DFT results

Mn₄Co₄Rh₄SnSb₃ (#65) was studied in DFT (r2SCAN), where its largest local moment equals 3.84 μB, its spontaneous magnetization equals 1.15 T, its magnitude of the spin polarisation of the Fermi-level density of states equals 97 % and its FM stabilisation energy against the most favourable competing order equals 110 meV per magnetic atom.